1. a free-standing (100) film of 8 cation layers cut from rock salt (Fm-3m) ZnO, 2×2 cell, with 2 HF taken up on each face per 36 Å² cell: r2SCAN+rVV10 (remark: not checked against measurements) vertical distance from cation layer 1 to cation layer 2, counted from the surface and averaged over the upper and lower faces 2.685 Å, vertical distance from cation layer 2 to cation layer 3, counted from the surface and averaged over the upper and lower faces 2.136 Å, vertical distance from cation layer 3 to cation layer 4, counted from the surface and averaged over the upper and lower faces 2.128 Å, vertical distance from cation layer 4 to cation layer 5, counted from the surface and averaged over the upper and lower faces 2.132 Å